At the DFT-LDA level, Br1 Cl2 F6 K3 in C2/m shows an average electron effective mass of 1.12 m_0.

According to vdW-DF3-opt2, CaPd2Sn in P4/mmm has a calculated band gap of 0.00 eV.

According to MACE-MPA-0 (machine-learned potential), N3 Ta1 W2 in P4/mmm (remark: without LO-TO splitting) has a top zone-centre optical mode of 402 cm⁻¹.

According to PET-OMAD-S+D3(BJ) (machine-learned potential), As1 P1 Se1 Te2 in C2/m has a formation enthalpy of 0.00 eV per atom.

According to rSCAN, double perovskite barium magnesium tungstate has a formation enthalpy of -2.99 eV per atom.

According to HSE06 hybrid DFT, C2 Ge3 Pb5 in Cm has a calculated band gap of 0.00 eV.

According to r2SCAN+D4, AgCuZnSiTe3Se in P1 has an alloy formation enthalpy from the I-4 parent compounds AgCuZnSiSe4 and AgCuZnSiTe4 of 10.61 meV per atom.

According to HSE06 hybrid DFT, ordered TlSi0.25Ge0.75P in Cm has an electronic DOS in a window of about ±0.4 eV centered on the Fermi energy of 0.028 states/eV per atom.